DFT results

1. Fm-3m Pt(110) on Pnma SrTa2O6(100): r2SCAN+rVV10 (remark: this method failed a lab check: work of separation) work of separation W_sep 1.53 J/m^2